formula  symmetry  case  functional  result
sodium technetium chloride NaTcCl4  P-1  -  r2SCAN+rVV10  layer thickness between outermost nuclei 3.17 Å; layer spacing in the crystal 5.92 Å; shortest contact between layers 3.53 Å
Ba2Ge2Te5  Pna2_1  antimony substituting for tellurium, site 4a at 0.06 0.68 0.95, in the growth that favours it most  r2SCAN+rVV10 with HSE06 band edges  formation energy with Fermi level at valence band top (charge +1) 1.27 eV; formation energy with Fermi level at valence band top (charge 0) 0.88 eV; formation energy with Fermi level at valence band top (charge -1) 1.45 eV